DFT results

orthorhombic Sc3Hf2TaIr6 (space group Cmmm) / r2SCAN / formation enthalpy -0.96 eV atom⁻¹
trigonal Sr2SeI2 (space group P-3m1) / PET-OMat-S+D3(BJ) (machine-learned potential) / formation enthalpy -2.05 eV atom⁻¹
rhombohedral Ti3MoCu4 (space group R-3m) / r2SCAN / formation enthalpy 0.05 eV atom⁻¹
cubic NbMoCo4 (space group F-43m) / vdW-DF2 / formation enthalpy -0.05 eV atom⁻¹